DFT results

| Formula | System | Theory | Remark | Gibbs energy change ΔG for forming the prereaction complex from the separated reactants at 25 °C [kJ mol⁻¹] | Relative Gibbs energy of TS1 (Si-F formation, 25 °C, separated reactants taken as zero) [kJ mol⁻¹] | Gibbs free energy of the first intermediate (adduct) relative to the separated reactants at 25 °C [kJ mol⁻¹] | ΔG(separated reactants → adduct Int2) at 25 °C [kJ mol⁻¹] | Gibbs free energy change at 25 °C from the isolated reactants to the third transition state (transfer of hydrogen) [kJ mol⁻¹] | ΔG(INT3, adduct) vs. separated reactants at 25 °C [kJ mol⁻¹] |
|---|---|---|---|---|---|---|---|---|---|
| aqueous cleavage of the Si-O bond of Si(OH)3-OB(OH)3⁻ (a cluster model of borosilicate glass) by HF with HCl | explicit solvation by 3 extra waters, 1 molar etchant in preassociated form, associative channel | ωB97M-V/C-PCM//B3LYP-D4 | this method missed its lab check | -50.7 | -12.5 | -23.6 | -41.8 | -16.1 | -31.4 |